Calculated properties

ThRh3B (Pm-3m) was studied in DFT (PBEsol), where its resistivity at 300 K of a square wire 8 nm wide equals 95.2 μΩ cm.